First-principles data

According to r2SCAN, a Zn atom (bonded to 4 O; 2.36 Å from the defect) at interstitial H (charge -1; as a hydroxyl; nearest metals Zn at 2.4 Å, Zn at 2.9 Å, In at 2.9 Å, Zn at 2.9 Å and In at 3.0 Å) in amorphous In-Zn oxide (In:Zn = 1:3) (remark: not checked against measurements; a learned potential made the glass; it may ionize in a larger cell; metals trap two of the electrons, and in HSE06 such forms are almost never as stable as charge +1; includes a lasting rearrangement of the glass; without the cell's charged background, about 0.2 eV higher per unit of positive charge; with the core hole its sign may differ) has an initial-state chemical shift of the Zn 1s binding energy from its mean in the defect-free film of -0.30 eV and a Zn 1s binding energy shift in the initial-state approximation, relative to the same atom without the defect of -0.43 eV. At the r2SCAN level, a Zn atom (bonded to 5 O; 2.98 Å from the defect) at interstitial H (charge +1; as a hydroxyl; nearest metals In at 2.6 Å, In at 2.6 Å, In at 2.6 Å, Zn at 2.7 Å and Zn at 3.0 Å) in a-InGaZnO₄ model prepared by cooling at 3 K/ps (remark: not checked against measurements; a learned potential made the glass; without the cell's charged background, about 0.2 eV higher per unit of positive charge; with the core hole its sign may differ) shows an initial-state chemical shift of the Zn 1s binding energy from its mean in the defect-free film of -0.10 eV and a Zn 1s binding energy shift in the initial-state approximation, relative to the same atom without the defect of 0.03 eV. At the r2SCAN level, a Zn atom (bonded to 4 O and 1 H; to 4 O without the defect; 1.92 Å from the defect) at interstitial H (charge -1; as H on metal; nearest metals Zn at 1.5 Å, Zn at 1.8 Å, Zn at 1.9 Å, Zn at 2.9 Å and Zn at 3.4 Å) in amorphous In-Ga-Zn oxide (In:Ga:Zn = 2:1:3) (remark: not checked against measurements; a learned potential made the glass; usually not the lowest form at this charge; includes a lasting rearrangement of the glass; without the cell's charged background, about 0.2 eV higher per unit of positive charge; with the core hole its sign may differ) shows an initial-state chemical shift of the Zn 1s binding energy from its mean in the defect-free film of 0.05 eV and a Zn 1s binding energy shift in the initial-state approximation, relative to the same atom without the defect of -0.12 eV. At the r2SCAN level, a Zn atom (bonded to 5 O; 3.84 Å from the defect) at an O vacancy holding one H (charge +1; as H on metal; the missing O was bonded to 2 Ga and 2 Zn; nearest metals Zn at 1.7 Å, Ga at 1.9 Å, Ga at 2.3 Å, Zn at 2.4 Å and Ga at 3.4 Å) in amorphous mixed oxide of indium, gallium and zinc in the atomic proportions 1:3:2 (remark: not checked against measurements; a learned potential made the glass; without the cell's charged background, about 0.2 eV higher per unit of positive charge; with the core hole its sign may differ) shows an initial-state chemical shift of the Zn 1s binding energy from its mean in the defect-free film of -0.04 eV and a Zn 1s binding energy shift in the initial-state approximation, relative to the same atom without the defect of 0.00 eV. At the r2SCAN level, a Zn atom (bonded to 4 O; 3.44 Å from the defect) at interstitial H (charge +1; as a hydroxyl; nearest metals Zn at 2.4 Å, Zn at 2.4 Å, Zn at 2.5 Å, In at 2.7 Å and Zn at 2.7 Å) in a-In-Zn-O (cation ratio In:Zn = 1:5) (remark: not checked against measurements; a learned potential made the glass; without the cell's charged background, about 0.2 eV higher per unit of positive charge; with the core hole its sign may differ) shows an initial-state chemical shift of the Zn 1s binding energy from its mean in the defect-free film of 0.24 eV and a Zn 1s binding energy shift in the initial-state approximation, relative to the same atom without the defect of 0.16 eV. According to r2SCAN, a Zn atom (bonded to 4 O; 3.89 Å from the defect) at an O vacancy holding one H (charge +1; as H on metal; the missing O was bonded to 1 Ga and 3 Zn; nearest metals Zn at 1.7 Å, Zn at 2.1 Å, Zn at 2.2 Å, Ga at 3.0 Å and Zn at 3.4 Å) in a-Ga-Zn-O (cation ratio Ga:Zn = 1:5) (remark: not checked against measurements; a learned potential made the glass; without the cell's charged background, about 0.2 eV higher per unit of positive charge; with the core hole its sign may differ) has an initial-state chemical shift of the Zn 1s binding energy from its mean in the defect-free film of 0.17 eV and a Zn 1s binding energy shift in the initial-state approximation, relative to the same atom without the defect of -0.14 eV. At the r2SCAN level, a Zn atom (bonded to 4 O; 3.07 Å from the defect) at interstitial H (charge -1; as H on metal; nearest metals Zn at 1.6 Å, Zn at 1.8 Å, Ga at 2.5 Å, Zn at 3.1 Å and Zn at 3.3 Å) in amorphous mixed oxide of indium, gallium and zinc in the atomic proportions 1:3:6 (remark: not checked against measurements; a learned potential made the glass; usually not the lowest form at this charge; without the cell's charged background, about 0.2 eV higher per unit of positive charge; with the core hole its sign may differ) shows an initial-state chemical shift of the Zn 1s binding energy from its mean in the defect-free film of 0.07 eV and a Zn 1s binding energy shift in the initial-state approximation, relative to the same atom without the defect of 0.13 eV. At the r2SCAN level, a Zn atom (bonded to 5 O; to 6 O without the defect; 2.71 Å from the defect) at interstitial H (charge -1; as a hydroxyl; nearest metals Ga at 2.3 Å, Ga at 2.4 Å, Ga at 2.4 Å, Zn at 2.7 Å and Ga at 3.1 Å) in a-Ga-Zn-O (cation ratio Ga:Zn = 5:1) (remark: not checked against measurements; a learned potential made the glass; metals trap two of the electrons; includes a lasting rearrangement of the glass; without the cell's charged background, about 0.2 eV higher per unit of positive charge; with the core hole its sign may differ) shows an initial-state chemical shift of the Zn 1s binding energy from its mean in the defect-free film of -0.12 eV and a Zn 1s binding energy shift in the initial-state approximation, relative to the same atom without the defect of 0.34 eV. According to r2SCAN, a Zn atom (bonded to 4 O; 2.76 Å from the defect) at an O vacancy (charge +2; the missing O was bonded to 2 In and 2 Zn; nearest metals Zn at 2.3 Å, In at 2.3 Å, In at 2.3 Å, Zn at 2.8 Å and Zn at 3.2 Å) in amorphous mixed oxide of indium, gallium and zinc in the atomic proportions 1:1:2 (remark: not checked against measurements; a learned potential made the glass; without the cell's charged background, about 0.2 eV higher per unit of positive charge; with the core hole its sign may differ) has an initial-state chemical shift of the Zn 1s binding energy from its mean in the defect-free film of 0.81 eV and a Zn 1s binding energy shift in the initial-state approximation, relative to the same atom without the defect of 0.83 eV. At the r2SCAN level, a Zn atom (bonded to 3 O; to 4 O without the defect; 3.24 Å from the defect) at an O vacancy (charge +2; the missing O was bonded to 2 Ga and 1 Zn; nearest metals Ga at 1.9 Å, Zn at 2.3 Å, Ga at 2.6 Å, Zn at 3.2 Å and Zn at 3.2 Å) in amorphous mixed oxide of indium, gallium and zinc in the atomic proportions 1:2:1 (remark: not checked against measurements; a learned potential made the glass; without the cell's charged background, about 0.2 eV higher per unit of positive charge; with the core hole its sign may differ) shows an initial-state chemical shift of the Zn 1s binding energy from its mean in the defect-free film of 0.80 eV and a Zn 1s binding energy shift in the initial-state approximation, relative to the same atom without the defect of 0.58 eV. According to r2SCAN, a Zn atom (bonded to 3 O and 1 H; to 4 O without the defect; 1.89 Å from the defect) at an O vacancy holding one H (charge -1; as H on metal; the missing O was bonded to 2 Ga and 1 Zn; nearest metals Zn at 1.8 Å, Ga at 1.9 Å, Ga at 2.1 Å, Zn at 2.7 Å and Ga at 3.4 Å) in a-Ga-Zn-O (cation ratio Ga:Zn = 1:2) (remark: not checked against measurements; a learned potential made the glass; metals trap two of the electrons, and in HSE06 such forms are almost never as stable as charge +1; without the cell's charged background, about 0.2 eV higher per unit of positive charge; with the core hole its sign may differ) has an initial-state chemical shift of the Zn 1s binding energy from its mean in the defect-free film of 0.15 eV and a Zn 1s binding energy shift in the initial-state approximation, relative to the same atom without the defect of 0.28 eV. According to r2SCAN, a Zn atom (bonded to 4 O; 3.93 Å from the defect) at an O vacancy (charge 0; the missing O was bonded to 1 In, 1 Ga and 1 Zn; nearest metals Ga at 1.4 Å, Zn at 1.6 Å, In at 2.1 Å, Zn at 3.3 Å and Zn at 3.4 Å) in amorphous mixed oxide of indium, gallium and zinc in the atomic proportions 5:1:3 (remark: not checked against measurements; a learned potential made the glass; with the core hole its sign may differ) has an initial-state chemical shift of the Zn 1s binding energy from its mean in the defect-free film of 0.13 eV and a Zn 1s binding energy shift in the initial-state approximation, relative to the same atom without the defect of 0.01 eV. According to r2SCAN, a Zn atom (bonded to 4 O; to 5 O without the defect; 2.41 Å from the defect) at an O vacancy holding one H (charge +1; as H on metal; the missing O was bonded to 1 In and 2 Zn; nearest metals Zn at 1.9 Å, In at 1.9 Å, Zn at 2.4 Å, In at 3.4 Å and In at 3.5 Å) in amorphous In-Zn oxide (In:Zn = 2:1) (remark: not checked against measurements; a learned potential made the glass; without the cell's charged background, about 0.2 eV higher per unit of positive charge; with the core hole its sign may differ) has an initial-state chemical shift of the Zn 1s binding energy from its mean in the defect-free film of -0.04 eV and a Zn 1s binding energy shift in the initial-state approximation, relative to the same atom without the defect of 0.45 eV. At the r2SCAN level, a Zn atom (bonded to 4 O; 3.48 Å from the defect) at an O vacancy with one H 3.6 Å away (charge -1; as H on metal; the missing O was bonded to 3 In and 1 Ga; the metals nearest to the vacant site are Zn at 1.5 Å, Ga at 1.6 Å, In at 2.5 Å, Zn at 2.8 Å and Zn at 3.5 Å) in amorphous mixed oxide of indium, gallium and zinc in the atomic proportions 3:1:2 (remark: not checked against measurements; a learned potential made the glass; it may ionize in a larger cell; metals trap two of the electrons, and in HSE06 such forms are almost never as stable as charge +1; without the cell's charged background, about 0.2 eV higher per unit of positive charge; with the core hole its sign may differ) shows an initial-state chemical shift of the Zn 1s binding energy from its mean in the defect-free film of -0.07 eV and a Zn 1s binding energy shift in the initial-state approximation, relative to the same atom without the defect of -0.08 eV. At the r2SCAN level, a Zn atom (neighbours O at 1.95, 1.97, 2.03 and 2.07 Å; nearest metal Zn at 2.88 Å; 2.66 Å from the defect) at interstitial H (charge +1; as a hydroxyl; nearest metals In at 2.6 Å, Zn at 2.7 Å, In at 2.7 Å, Ga at 2.7 Å and In at 3.0 Å) in amorphous mixed oxide of indium, gallium and zinc in the atomic proportions 2:1:2 (remark: not checked against measurements; a learned potential made the glass; without the cell's charged background, about 0.2 eV higher per unit of positive charge; with the core hole its sign may differ) shows an initial-state chemical shift of the Zn 1s binding energy from its mean in the defect-free film of 0.53 eV and a Zn 1s binding energy shift in the initial-state approximation, relative to the same atom without the defect of 0.50 eV. According to r2SCAN, a Zn atom (bonded to 4 O and 1 H; to 4 O without the defect; 1.82 Å from the defect) at interstitial H (charge -1; as H on metal; nearest metals Zn at 1.7 Å, Zn at 1.8 Å, Ga at 3.0 Å, Ga at 3.1 Å and Ga at 3.1 Å) in a-Ga-Zn-O (cation ratio Ga:Zn = 1:1) (remark: not checked against measurements; a learned potential made the glass; usually not the lowest form at this charge; without the cell's charged background, about 0.2 eV higher per unit of positive charge; with the core hole its sign may differ) has an initial-state chemical shift of the Zn 1s binding energy from its mean in the defect-free film of -0.12 eV and a Zn 1s binding energy shift in the initial-state approximation, relative to the same atom without the defect of -0.19 eV. At the r2SCAN level, a Zn atom (with a share of the trapped electrons; neighbours O at 2.02, 2.06 and 2.10 Å; nearest metal Ga at 2.71 Å; 1.48 Å from the defect) at an O vacancy (charge 0; the missing O was bonded to 2 In, 1 Ga and 1 Zn; nearest metals Zn at 1.5 Å, Ga at 1.7 Å, In at 2.2 Å, In at 2.7 Å and In at 3.2 Å) in amorphous mixed oxide of indium, gallium and zinc in the atomic proportions 3:2:1 (remark: not checked against measurements; a learned potential made the glass; with the core hole its sign may differ) shows an initial-state chemical shift of the Zn 1s binding energy from its mean in the defect-free film of 1.05 eV and a Zn 1s binding energy shift in the initial-state approximation, relative to the same atom without the defect of 0.91 eV. According to r2SCAN, a Zn atom (neighbours O at 1.91, 1.94, 2.16 and 2.26 Å; nearest metal Zn at 2.87 Å; 1.75 Å from the defect) at an O vacancy (charge +2; the missing O was bonded to 3 In and 1 Zn; nearest metals Zn at 1.8 Å, In at 2.5 Å, In at 2.7 Å, In at 2.7 Å and Zn at 3.0 Å) in a-In-Zn-O (cation ratio In:Zn = 1:1) (remark: not checked against measurements; a learned potential made the glass; includes a lasting rearrangement of the glass; without the cell's charged background, about 0.2 eV higher per unit of positive charge; with the core hole its sign may differ) has an initial-state chemical shift of the Zn 1s binding energy from its mean in the defect-free film of 1.22 eV and a Zn 1s binding energy shift in the initial-state approximation, relative to the same atom without the defect of 1.02 eV. At the r2SCAN level, a Zn atom (bonded to 4 O; 3.42 Å from the defect) at an O vacancy (charge +2; the missing O was bonded to 4 Zn; nearest metals Zn at 2.0 Å, Zn at 2.4 Å, Zn at 2.8 Å, Zn at 2.8 Å and Zn at 3.1 Å) in a-In-Zn-O (cation ratio In:Zn = 1:2) (remark: not checked against measurements; a learned potential made the glass; includes a lasting rearrangement of the glass; without the cell's charged background, about 0.2 eV higher per unit of positive charge; with the core hole its sign may differ) shows an initial-state chemical shift of the Zn 1s binding energy from its mean in the defect-free film of 0.03 eV and a Zn 1s binding energy shift in the initial-state approximation, relative to the same atom without the defect of 0.01 eV. At the r2SCAN level, a Zn atom (bonded to 4 O; 3.81 Å from the defect) at interstitial H (charge -1; as a hydroxyl; nearest metals In at 2.7 Å, Zn at 2.7 Å, Ga at 2.8 Å, Zn at 2.8 Å and Zn at 3.3 Å) in amorphous In-Ga-Zn oxide (In:Ga:Zn = 5:1:6) (remark: not checked against measurements; a learned potential made the glass; it may ionize in a larger cell; metals trap two of the electrons, and in HSE06 such forms are almost never as stable as charge +1; without the cell's charged background, about 0.2 eV higher per unit of positive charge; with the core hole its sign may differ) shows an initial-state chemical shift of the Zn 1s binding energy from its mean in the defect-free film of 0.06 eV and a Zn 1s binding energy shift in the initial-state approximation, relative to the same atom without the defect of 0.03 eV. According to r2SCAN, a Zn atom (bonded to 5 O; to 4 O without the defect; 3.23 Å from the defect) at an O vacancy holding one H (charge -1; as H on metal; the missing O was bonded to 1 In, 1 Ga and 2 Zn; nearest metals Zn at 1.6 Å, Ga at 1.7 Å, Zn at 2.0 Å, In at 2.6 Å and Zn at 3.2 Å) in amorphous mixed oxide of indium, gallium and zinc in the atomic proportions 4:2:3 (remark: not checked against measurements; a learned potential made the glass; it may ionize in a larger cell; metals trap two of the electrons, and in HSE06 such forms are almost never as stable as charge +1; without the cell's charged background, about 0.2 eV higher per unit of positive charge; with the core hole its sign may differ) has an initial-state chemical shift of the Zn 1s binding energy from its mean in the defect-free film of 0.17 eV and a Zn 1s binding energy shift in the initial-state approximation, relative to the same atom without the defect of -0.21 eV. According to r2SCAN, a Zn atom (neighbours O at 1.98, 1.98, 2.03 and 2.05 Å; nearest metal Zn at 3.04 Å; 2.46 Å from the defect) at an O vacancy (charge +2; the missing O was bonded to 3 In and 2 Zn; nearest metals In at 2.3 Å, Zn at 2.5 Å, In at 2.5 Å, Zn at 2.5 Å and In at 2.6 Å) in amorphous mixed oxide of indium, gallium and zinc in the atomic proportions 4:1:1 (remark: not checked against measurements; a learned potential made the glass; includes a lasting rearrangement of the glass; without the cell's charged background, about 0.2 eV higher per unit of positive charge; with the core hole its sign may differ) has an initial-state chemical shift of the Zn 1s binding energy from its mean in the defect-free film of 0.29 eV and a Zn 1s binding energy shift in the initial-state approximation, relative to the same atom without the defect of 0.54 eV. At the r2SCAN level, a Zn atom (bonded to 4 O; 2.35 Å from the defect) at interstitial H (charge -1; as H on metal; nearest metals In at 1.8 Å, In at 2.1 Å, Zn at 2.2 Å, Zn at 2.4 Å and Zn at 3.2 Å) in amorphous In-Ga-Zn oxide (In:Ga:Zn = 1:1:4) (remark: not checked against measurements; a learned potential made the glass; usually not the lowest form at this charge; without the cell's charged background, about 0.2 eV higher per unit of positive charge; with the core hole its sign may differ) shows an initial-state chemical shift of the Zn 1s binding energy from its mean in the defect-free film of -0.26 eV and a Zn 1s binding energy shift in the initial-state approximation, relative to the same atom without the defect of -0.17 eV. At the r2SCAN level, a Zn atom (bonded to 6 O; 3.62 Å from the defect) at an O vacancy holding one H (charge -1; as H on metal; the missing O was bonded to 1 In and 2 Ga; nearest metals Ga at 1.9 Å, Ga at 2.0 Å, In at 2.3 Å, In at 3.0 Å and Zn at 3.5 Å) in amorphous mixed oxide of indium, gallium and zinc in the atomic proportions 2:1:1 (remark: not checked against measurements; a learned potential made the glass; it may ionize in a larger cell; metals trap two of the electrons, and in HSE06 such forms are almost never as stable as charge +1; without the cell's charged background, about 0.2 eV higher per unit of positive charge; with the core hole its sign may differ) shows an initial-state chemical shift of the Zn 1s binding energy from its mean in the defect-free film of -0.45 eV and a Zn 1s binding energy shift in the initial-state approximation, relative to the same atom without the defect of -0.07 eV. According to r2SCAN, a Zn atom (neighbours O at 2.01, 2.07 and 2.21 Å; H at 1.63 and 1.79 Å; nearest metal Ga at 2.95 Å; 1.63 Å from the defect) at an O vacancy holding two H (charge 0; as two H on metals; the missing O was bonded to 2 Ga and 2 Zn; nearest metals Zn at 1.7 Å, Ga at 2.0 Å, Ga at 2.2 Å, Zn at 2.4 Å and Zn at 3.5 Å) in a-Ga-Zn-O (cation ratio Ga:Zn = 2:1) (remark: not checked against measurements; a learned potential made the glass; with the core hole its sign may differ) has an initial-state chemical shift of the Zn 1s binding energy from its mean in the defect-free film of 0.69 eV and a Zn 1s binding energy shift in the initial-state approximation, relative to the same atom without the defect of 0.32 eV. At the r2SCAN level, a Zn atom (neighbours O at 1.90, 1.95, 2.01, 2.24 and 2.33 Å; nearest metal Ga at 2.83 Å) in amorphous In-Ga-Zn oxide (In:Ga:Zn = 1:4:1) (defect-free, quenched sample 8) (remark: not checked against measurements; a learned potential made the glass) shows an initial-state chemical shift of the Zn 1s binding energy from its mean in the defect-free film of -0.49 eV. According to r2SCAN, a Zn atom (bonded to 4 O; 3.35 Å from the defect) at an O vacancy (charge 0; the missing O was bonded to 3 In and 1 Zn; nearest metals In at 2.0 Å, In at 2.2 Å, In at 2.5 Å, Zn at 3.3 Å and In at 3.5 Å) in a-In-Zn-O (cation ratio In:Zn = 5:1) (remark: not checked against measurements; a learned potential made the glass; it may ionize in a larger cell; with the core hole its sign may differ) has an initial-state chemical shift of the Zn 1s binding energy from its mean in the defect-free film of 0.24 eV and a Zn 1s binding energy shift in the initial-state approximation, relative to the same atom without the defect of 0.19 eV. At the r2SCAN level, a Zn atom (bonded to 5 O; 3.86 Å from the defect) at an O vacancy with one H 3.9 Å away (charge -1; as H on metal; the missing O was bonded to 1 In, 2 Ga and 1 Zn; the metals nearest to the vacant site are Zn at 1.5 Å, Ga at 1.8 Å, Ga at 2.1 Å, Zn at 2.6 Å and In at 3.6 Å) in amorphous mixed oxide of indium, gallium and zinc in the atomic proportions 2:3:1 (remark: not checked against measurements; a learned potential made the glass; metals trap two of the electrons, and in HSE06 such forms are almost never as stable as charge +1; without the cell's charged background, about 0.2 eV higher per unit of positive charge; with the core hole its sign may differ) shows an initial-state chemical shift of the Zn 1s binding energy from its mean in the defect-free film of 0.02 eV and a Zn 1s binding energy shift in the initial-state approximation, relative to the same atom without the defect of 0.10 eV.